Relaxed structures from a DFT study of CH3CHCHN(CH3)CH3 adsorbed on Ni/Si-terminated NiSi(010) (axes b < a < c)

They can include metastable forms and reference structures, such as a clean host or a free molecule. Learned potentials proposed many of the starting structures, and made any amorphous part.

A slab (C5H11NNi40Si40), relaxed in rev-vdW-DF2 with the first 32 atoms held:
97
Lattice="11.2008 0 0 -5.6004 10.3126 0 0 0 25" pbc="T T F"
Ni 1.742 0.04 6
Ni 7.342 0.04 6
Si -0.473 0.931 6
Si 5.128 0.931 6
Ni 1.058 2.618 6
Ni 6.659 2.618 6
Si 3.273 3.509 6
Si 8.873 3.509 6
Ni 1.742 5.196 6
Ni 7.343 5.196 6
Si -0.473 6.087 6
Si 5.128 6.087 6
Ni 1.058 7.774 6
Ni 6.659 7.774 6
Si -2.328 8.666 6
Si 3.273 8.666 6
Si 2.328 1.647 7.682
Si 7.928 1.647 7.682
Ni -1.058 2.538 7.682
Ni 4.542 2.538 7.682
Si 0.473 4.225 7.682
Si 6.073 4.225 7.682
Ni -1.742 5.117 7.682
Ni 3.858 5.117 7.682
Si -3.273 6.803 7.682
Si 2.328 6.803 7.682
Ni -1.058 7.695 7.682
Ni 4.542 7.695 7.682
Si 0.473 9.382 7.682
Si 6.073 9.382 7.682
Ni -1.742 10.273 7.682
Ni 3.858 10.273 7.682
Ni 7.366 0.037 9.336
Si -0.455 0.932 9.347
Si 8.832 3.498 9.322
Ni 1.776 5.204 9.334
Si -0.401 6.096 9.289
Ni 6.625 7.785 9.347
Si -2.36 8.699 9.304
Ni 1.734 0.056 9.366
Si 5.135 0.957 9.356
Ni 1.081 2.639 9.401
Ni 6.644 2.635 9.373
Si 3.29 3.51 9.371
Ni 7.315 5.208 9.368
Si 5.102 6.098 9.37
Ni 1.092 7.79 9.368
Si 3.294 8.629 9.389
Ni -1.726 5.139 10.86
Ni -1.06 7.728 10.893
Si 7.967 1.625 11.017
Ni -1.06 2.547 10.97
Si 0.439 4.306 11.031
Si -3.22 6.857 10.954
Si 6.036 9.317 11.043
Si 0.472 9.41 11.003
Ni 3.868 10.243 11.018
Ni -1.707 10.276 11.015
Si 2.376 1.633 11.056
Ni 4.52 2.568 11.112
Si 6.057 4.241 11.072
Ni 3.868 5.107 11.072
Si 2.263 6.703 11.129
Ni 4.487 7.632 11.168
Ni 1.763 0.012 12.526
Ni 1.026 2.658 12.457
Ni 6.716 2.65 12.54
Ni 7.486 5.272 12.451
Ni 0.943 7.829 12.549
Ni 7.333 0.084 12.579
Si -0.362 0.894 12.599
Si 8.852 3.494 12.607
Si -0.653 6.153 12.643
Ni 6.729 7.77 12.557
Si 5.226 0.927 12.657
Si 3.125 3.601 12.711
Si -2.321 8.586 12.679
Si 3.108 8.644 12.665
Ni 1.476 5.268 12.771
Si 5.275 5.991 12.764
C 3.506 4.333 14.508
C 4.706 5.289 14.501
N 2.154 4.995 14.725
H 1.261 3.067 14.825
H 6.134 3.643 14.769
H 4.467 6.202 15.071
H 2.687 7.035 15.062
C 5.888 4.621 15.222
H 6.8 5.237 15.173
H 3.654 3.581 15.307
C 1.259 4.016 15.387
H 0.234 4.407 15.409
C 2.163 6.213 15.563
H 1.121 6.529 15.706
H 5.64 4.445 16.283
H 1.611 3.822 16.419
H 2.623 6.014 16.549

A slab (C5H11NNi40Si40), relaxed in rev-vdW-DF2 with the first 32 atoms held:
97
Lattice="11.2008 0 0 -5.6004 10.3126 0 0 0 25" pbc="T T F"
Ni 1.742 0.04 6
Ni 7.342 0.04 6
Si -0.473 0.931 6
Si 5.128 0.931 6
Ni 1.058 2.618 6
Ni 6.659 2.618 6
Si 3.273 3.509 6
Si 8.873 3.509 6
Ni 1.742 5.196 6
Ni 7.343 5.196 6
Si -0.473 6.087 6
Si 5.128 6.087 6
Ni 1.058 7.774 6
Ni 6.659 7.774 6
Si -2.328 8.666 6
Si 3.273 8.666 6
Si 2.328 1.647 7.682
Si 7.928 1.647 7.682
Ni -1.058 2.538 7.682
Ni 4.542 2.538 7.682
Si 0.473 4.225 7.682
Si 6.073 4.225 7.682
Ni -1.742 5.117 7.682
Ni 3.858 5.117 7.682
Si -3.273 6.803 7.682
Si 2.328 6.803 7.682
Ni -1.058 7.695 7.682
Ni 4.542 7.695 7.682
Si 0.473 9.382 7.682
Si 6.073 9.382 7.682
Ni -1.742 10.273 7.682
Ni 3.858 10.273 7.682
Ni 1.73 0.055 9.344
Si 5.162 0.944 9.32
Ni 1.041 2.623 9.338
Si 3.261 3.528 9.348
Si 8.855 3.501 9.345
Si -0.443 6.094 9.335
Si -2.354 8.675 9.323
Ni 7.366 0.048 9.352
Si -0.492 0.923 9.374
Ni 6.662 2.635 9.366
Ni 1.75 5.211 9.379
Ni 7.329 5.198 9.389
Si 5.125 6.094 9.362
Ni 1.08 7.791 9.369
Ni 6.646 7.787 9.357
Si 3.288 8.674 9.365
Ni -1.726 10.295 10.944
Si 2.332 1.65 11.007
Ni -1.095 2.523 11.037
Ni 4.521 2.534 10.991
Si 0.435 4.188 11.014
Ni -1.737 5.105 10.986
Si -3.211 6.822 10.996
Ni -1.058 7.708 10.959
Si 0.458 9.409 11.016
Si 6.068 9.383 11.044
Si 7.922 1.604 11.067
Si 6.025 4.231 11.069
Ni 3.886 5.136 11.067
Si 2.357 6.824 11.076
Ni 4.541 7.698 11.056
Ni 3.877 10.257 11.117
Ni 1.709 5.201 12.518
Ni 7.332 5.276 12.518
Ni 0.99 7.833 12.544
Ni 6.79 7.849 12.527
Ni 1.791 0.075 12.556
Ni 7.285 0.058 12.628
Ni 1.069 2.644 12.572
Ni 6.621 2.629 12.567
Si 3.184 3.476 12.621
Si 8.741 3.507 12.643
Si -0.408 6.057 12.605
Si -0.356 0.922 12.673
Si 5.131 0.89 12.675
Si 3.168 8.611 12.717
Si -2.28 8.692 12.669
Si 5.204 6.2 12.751
H 3.348 5.956 14.394
C 4.286 6.538 14.441
C 3.951 8.039 14.471
H 4.901 8.613 14.509
H 2.344 10.28 14.821
H 1.204 7.898 14.914
H 9.56 0.083 15.6
H 5.299 5.009 15.624
N 3.144 8.46 15.598
C 5.109 6.093 15.653
H 6.087 6.602 15.671
C 2.984 9.892 15.673
C 1.897 7.753 15.79
H 2.062 6.674 15.905
H 4.588 6.331 16.594
H 2.487 10.177 16.61
H 1.391 8.137 16.686

A slab (C5H11NNi40Si40), relaxed in rev-vdW-DF2 with the first 32 atoms held:
97
Lattice="11.2008 0 0 -5.6004 10.3126 0 0 0 25" pbc="T T F"
Ni 1.742 0.04 6
Ni 7.342 0.04 6
Si -0.473 0.931 6
Si 5.128 0.931 6
Ni 1.058 2.618 6
Ni 6.659 2.618 6
Si 3.273 3.509 6
Si 8.873 3.509 6
Ni 1.742 5.196 6
Ni 7.343 5.196 6
Si -0.473 6.087 6
Si 5.128 6.087 6
Ni 1.058 7.774 6
Ni 6.659 7.774 6
Si -2.328 8.666 6
Si 3.273 8.666 6
Si 2.328 1.647 7.682
Si 7.928 1.647 7.682
Ni -1.058 2.538 7.682
Ni 4.542 2.538 7.682
Si 0.473 4.225 7.682
Si 6.073 4.225 7.682
Ni -1.742 5.117 7.682
Ni 3.858 5.117 7.682
Si -3.273 6.803 7.682
Si 2.328 6.803 7.682
Ni -1.058 7.695 7.682
Ni 4.542 7.695 7.682
Si 0.473 9.382 7.682
Si 6.073 9.382 7.682
Ni -1.742 10.273 7.682
Ni 3.858 10.273 7.682
Ni 7.377 0.046 9.335
Si 5.198 0.942 9.291
Ni 1.025 2.628 9.349
Si 3.242 3.542 9.307
Ni 7.366 5.192 9.336
Si -0.455 6.09 9.347
Si -2.367 8.655 9.324
Ni 1.717 0.053 9.364
Si -0.499 0.94 9.372
Ni 6.693 2.634 9.37
Si 8.895 3.473 9.388
Ni 1.734 5.212 9.362
Si 5.134 6.114 9.357
Ni 1.08 7.795 9.402
Ni 6.644 7.792 9.373
Si 3.29 8.666 9.371
Ni 4.538 2.572 10.901
Ni -1.723 10.296 10.862
Si 2.377 1.698 10.958
Si 0.441 4.162 11.044
Si 6.068 4.258 11.005
Ni -1.73 5.087 11.016
Ni 3.891 5.121 11.017
Si -3.233 6.78 11.014
Ni -1.064 7.703 10.975
Si 0.443 9.459 11.034
Si 7.873 1.551 11.123
Si 2.369 6.785 11.057
Ni 4.519 7.725 11.108
Si 6.063 9.403 11.07
Ni 3.871 10.257 11.079
Ni -1.112 2.478 11.165
Ni 1.891 0.12 12.462
Ni 6.547 2.673 12.541
Ni 1.759 5.17 12.536
Ni 1.012 7.809 12.461
Ni 6.719 7.804 12.535
Si 4.971 0.986 12.637
Ni 1.127 2.614 12.568
Ni 7.331 5.242 12.578
Si -0.37 6.044 12.608
Si -2.354 8.651 12.614
Si 3.275 3.435 12.682
Si 8.707 3.493 12.658
Si 5.223 6.09 12.664
Si 3.107 8.723 12.711
Ni 7.111 0.111 12.76
Si -0.332 0.848 12.766
H 5.566 9.359 14.205
C 4.854 10.19 14.413
C 3.54 9.419 14.498
N 2.255 10.197 14.703
H 8.679 1.826 14.928
H 1.18 8.377 14.911
H 3.629 8.664 15.304
C 1.293 9.34 15.434
C 7.999 1.147 15.455
H 7.014 1.63 15.51
H 0.314 9.836 15.472
H 0.903 0.66 15.576
C -0.189 0.558 15.676
H -0.59 1.565 15.852
H 8.373 0.957 16.477
H 1.66 9.153 16.461
H 5.21 10.261 16.573

A slab (C5H11NNi40Si40), relaxed in rev-vdW-DF2 with the first 32 atoms held:
97
Lattice="11.2008 0 0 -5.6004 10.3126 0 0 0 25" pbc="T T F"
Ni 1.742 0.04 6
Ni 7.342 0.04 6
Si -0.473 0.931 6
Si 5.128 0.931 6
Ni 1.058 2.618 6
Ni 6.659 2.618 6
Si 3.273 3.509 6
Si 8.873 3.509 6
Ni 1.742 5.196 6
Ni 7.343 5.196 6
Si -0.473 6.087 6
Si 5.128 6.087 6
Ni 1.058 7.774 6
Ni 6.659 7.774 6
Si -2.328 8.666 6
Si 3.273 8.666 6
Si 2.328 1.647 7.682
Si 7.928 1.647 7.682
Ni -1.058 2.538 7.682
Ni 4.542 2.538 7.682
Si 0.473 4.225 7.682
Si 6.073 4.225 7.682
Ni -1.742 5.117 7.682
Ni 3.858 5.117 7.682
Si -3.273 6.803 7.682
Si 2.328 6.803 7.682
Ni -1.058 7.695 7.682
Ni 4.542 7.695 7.682
Si 0.473 9.382 7.682
Si 6.073 9.382 7.682
Ni -1.742 10.273 7.682
Ni 3.858 10.273 7.682
Si -0.437 0.926 9.336
Si 8.839 3.514 9.314
Ni 7.327 5.203 9.336
Si -0.444 6.098 9.315
Si -2.349 8.685 9.332
Ni 7.341 0.043 9.385
Ni 1.752 0.057 9.358
Si 5.132 0.933 9.35
Ni 1.081 2.628 9.388
Ni 6.644 2.626 9.358
Si 3.282 3.51 9.363
Ni 1.769 5.205 9.358
Si 5.111 6.091 9.379
Ni 1.068 7.793 9.351
Ni 6.646 7.798 9.374
Si 3.274 8.669 9.356
Ni -1.07 2.546 10.941
Si 7.982 1.653 11.003
Ni 4.517 2.517 11.043
Si 6.047 4.207 11.041
Si 0.422 4.269 10.981
Ni -1.737 5.119 10.96
Si -3.286 6.748 10.997
Si 2.36 6.801 11.034
Ni -1.075 7.679 10.959
Ni 4.539 7.721 11.048
Si 0.433 9.376 11.049
Ni -1.719 10.28 11.041
Ni 3.89 10.278 11.014
Si 2.345 1.621 11.091
Ni 3.876 5.101 11.108
Si -5.096 9.438 11.111
Ni 7.313 0.101 12.53
Ni 6.741 2.648 12.524
Ni 0.992 2.711 12.478
Ni 1.686 5.238 12.541
Ni 1.037 7.786 12.545
Ni 6.655 7.776 12.542
Si -2.485 8.621 12.46
Si -0.419 0.961 12.649
Ni 7.362 5.197 12.564
Si 5.16 0.976 12.745
Si 3.157 3.498 12.724
Si 8.88 3.493 12.666
Si -0.452 6.058 12.664
Si 5.216 6.068 12.683
Si 3.154 8.668 12.655
Ni 1.776 0.13 12.78
H 5.106 3.242 14.109
C 4.056 2.94 14.34
C 4.164 1.4 14.418
N 2.905 0.598 14.632
H -1.498 9.151 14.752
H 1.534 2.172 15.039
H 4.842 1.165 15.266
C -2.289 9.665 15.325
H -3.15 8.992 15.425
C 1.915 1.262 15.517
H 4.089 4.755 15.51
C 3.676 3.738 15.6
H 1.07 0.574 15.659
H 2.593 3.846 15.745
H -1.88 9.902 16.325
H 2.357 1.504 16.5
H 4.104 3.281 16.508

A slab (C5H11NNi40Si40), relaxed in rev-vdW-DF2 with the first 32 atoms held:
97
Lattice="11.2008 0 0 -5.6004 10.3126 0 0 0 25" pbc="T T F"
Ni 1.742 0.04 6
Ni 7.342 0.04 6
Si -0.473 0.931 6
Si 5.128 0.931 6
Ni 1.058 2.618 6
Ni 6.659 2.618 6
Si 3.273 3.509 6
Si 8.873 3.509 6
Ni 1.742 5.196 6
Ni 7.343 5.196 6
Si -0.473 6.087 6
Si 5.128 6.087 6
Ni 1.058 7.774 6
Ni 6.659 7.774 6
Si -2.328 8.666 6
Si 3.273 8.666 6
Si 2.328 1.647 7.682
Si 7.928 1.647 7.682
Ni -1.058 2.538 7.682
Ni 4.542 2.538 7.682
Si 0.473 4.225 7.682
Si 6.073 4.225 7.682
Ni -1.742 5.117 7.682
Ni 3.858 5.117 7.682
Si -3.273 6.803 7.682
Si 2.328 6.803 7.682
Ni -1.058 7.695 7.682
Ni 4.542 7.695 7.682
Si 0.473 9.382 7.682
Si 6.073 9.382 7.682
Ni -1.742 10.273 7.682
Ni 3.858 10.273 7.682
Si 5.16 0.928 9.335
Si 3.233 3.518 9.318
Si 5.153 6.114 9.321
Ni 1.043 7.78 9.339
Si -2.339 8.664 9.347
Ni 1.734 0.042 9.371
Ni 7.356 0.053 9.373
Si -0.473 0.932 9.36
Ni 1.043 2.629 9.351
Ni 6.684 2.631 9.385
Si 8.889 3.519 9.365
Ni 1.724 5.212 9.354
Ni 7.366 5.204 9.357
Si -0.491 6.075 9.378
Ni 6.664 7.796 9.364
Si 3.266 8.683 9.352
Ni 4.529 2.547 10.937
Ni 3.857 5.145 10.938
Si 2.377 1.648 10.998
Ni -1.06 2.539 11.049
Si 6.022 4.264 10.986
Si -3.261 6.772 11.045
Si 2.324 6.816 11.016
Ni -1.081 7.68 11.029
Ni 4.518 7.7 11.011
Si 0.446 9.355 11.021
Ni -1.728 10.261 10.996
Si 7.972 1.659 11.078
Si 0.468 4.214 11.057
Ni -1.717 5.091 11.133
Si 6.043 9.392 11.072
Ni 3.889 10.289 11.072
Ni 1.754 0.104 12.544
Ni 7.301 0.066 12.544
Ni 1.206 2.684 12.547
Ni 6.586 2.687 12.487
Si 5.184 0.926 12.615
Ni 1.79 5.23 12.557
Ni 7.28 5.213 12.561
Ni 1.057 7.806 12.581
Ni 6.635 7.774 12.554
Si -2.445 8.64 12.638
Si 3.164 8.645 12.626
Si -0.363 1.021 12.716
Si 3.336 3.54 12.661
Si 5.137 6.038 12.675
Si -0.362 6.078 12.688
Si 8.764 3.462 12.759
C 9.587 2.951 14.433
H -0.669 3.533 14.427
H 8.99 0.865 14.453
C 9.928 1.454 14.481
H 5.859 9.485 15.026
H 1.415 1.665 15.057
N -0.54 1.051 15.648
H 7.749 2.847 15.598
C 8.714 3.378 15.62
H 8.504 4.459 15.59
H 4.192 9.455 15.684
C 5.18 9.925 15.795
C 0.693 1.765 15.908
H 0.505 2.836 16.063
H 9.207 3.143 16.577
H 1.169 1.357 16.81
H 5.583 9.682 16.789
